Mo(110)-(2×1)-O (θ = 1/2, 3-fold hollow sites), surface Mo atom (bonded to O and 10 Mo, and to 2 Si of the adsorbate; 1.0 Å below the adsorbate-free surface's top heavy atom) beside intact adsorbed Si2H6, adsorbed at an areal density of 0.89/nm² by r2SCAN+rVV10 (remark: partly dissociated, with a bond stretched by over 18%) => bond length Mo-O 2.14 Å, shortest bond length Mo-Mo 2.65 Å, longest bond length Mo-Mo 3.31 Å, shortest bond length Mo-Si (to the adsorbate) 2.56 Å, longest bond length Mo-Si (to the adsorbate) 2.63 Å